Crystal; Theory; V-N bond length to the leaving ligand in the reactant [angstrom]; Total Wiberg-Mayer bond order to the leaving ligand; Reciprocal of the compliance constant of the bond that breaks [N/m]; net Bader charge on the leaving group in the reactant [e]; Electronic dissociation energy to unrelaxed fragments [kJ mol⁻¹]
gas-phase reaction VCl3(NH2) → VCl3 + NH2; PBE0-D3(BJ); 1.788; 1.27; 418; -0.32; 316
gas-phase reaction V(NtBu)(NEt2)3 → V(NtBu)(NEt2)2 + NEt2; PBE0-D3(BJ); 1.875; 0.85; 304; -0.49; 339
gas-phase reaction V(NtBu)(NMe2)3 → V(NtBu)(NMe2)2 + NMe2; PBE0-D3(BJ); 1.873; 0.84; 310; -0.49; 325
gas-phase reaction VO(NEt2)3 → VO(NEt2)2 + NEt2; PBE0-D3(BJ); 1.852; 0.95; 332; -0.42; 331
the gas-phase reaction V(NMe2)4 → V(NMe2)3 + NMe2; PBE0-D3(BJ); 1.859; 0.93; 319; -0.49; 314